First-principles data

compound & space group & case & method & remark & result \\
\hline
Al$_4$C$_7$Hf$_4$ & No. 164 & - & r2SCAN & - & magnetic moment 0.00 μB/atom \\
GaIn$_7$Se$_8$ & No. 160 & donors: 5, acceptors: 5, bias: 0.3 & HSE06 with spin-orbit coupling, on the junction's k-mesh & - & computed band gap of the junction's crystal, with spin-orbit coupling 1.25 eV \\
Pt$_5$Se$_3$Te & No. 156 & - & vdW-DF3-opt2 & - & density 12.26 g/cm³; energy above competing phases 113 meV/atom; states at Fermi level 0.58 per eV per atom \\
Al$_4$Ru$_2$Si & No. 62 & - & r2SCAN & - & formation energy -0.55 eV/atom \\
InBr3 & P-3 & - & HSE06 & - & computed least direct gap 3.17 eV \\
C$_2$NbTi & No. 141 & - & r2SCAN & - & volume 10.7 Å³/atom \\
sodium hexafluorohafnate & No. 164 & - & r2SCAN0 & without LO-TO splitting & highest zone-center phonon 633 cm-1 \\
BiGa$_3$InKNa$_3$Sb$_{15}$ & No. 6 & temperature: 600, bands: hse06, carriers: electrons, doping: 19 & r2SCAN's bands fitted to HSE06's (with spin-orbit coupling) & - & band gap of the bands used, in HSE06 with spin-orbit coupling 0.59 eV \\